Calculated properties

NaLi2MnH6 (space group R3) by DFT (r2SCAN) => effective density of valence states at 300 K 2.1e+20 per cm³, distance to the next valence band of its spin 2.63 eV, distance to the valence top of the other spin 1.29 eV
Bi4As3 (space group R-3m, rhombohedral) by r²SCAN+rVV10 => mean Bader charge (Bi) 0.41 e, mean Bader charge (As) -0.55 e